Crystal; Case; Functional; Remark; Average S-Ti bond length to the surface [Å]; Mean net Bader charge of the largest adsorbed fragment per molecule [e]; Shift in the slab cell's dipole moment on inhibitor coverage, relative to the uninhibited surface (positive end towards vacuum counted as positive) [e Å]
amorphous TiO2 with 4.1 OH per nm²; inhibitor layer of butanethiol (bound by BuSH + OH* → C4H9S* + H2O), 1.46 nm² cell, 0.7 molecules per nm²; r2SCAN+rVV10; one patch of a glass that a learned potential made; 2.30; -0.40; -0.08